{"formula": "monoclinic ordered Ge0.375Sn0.375Si0.25", "sg": "Cm, no. 8", "xc": "DFT (r2SCAN)", "mean atomic volume [Å³ per atom]": 26.2}